Computed values

Q: What does r2SCAN meta-GGA give for Si at the Σ11 (113)[1-10] symmetric tilt grain boundary in fcc Ir (one solute atom per 0.86 nm²) (remark: not checked against measurements)?
A: The solute energy at the fracture surface, left in place after cleavage, relative to substitutional solution in bulk Ir (negative = segregates) is -1.36 eV.

Task: estimate the r2SCAN meta-GGA result for Ti at the Ir(111)/α-quartz SiO$_{2}$(0001) coincidence interface with O-terminated SiO$_{2}$ (one solute atom per 0.83 nm², matched at 13:4 surface cells, rotated by 13.9°, SiO2 strained by -0.4% and -0.4%) (remark: not checked against measurements; an idealized interface, with no sites tried inside the SiO2; the partner has distorted; the fracture surfaces are metastable; the bare oxygen-rich face may have a lower form).
Answer: E$_{seg}$^FS, solute from a bulk substitutional site in Ir to the Ir fracture surface (negative = binding) -0.60 eV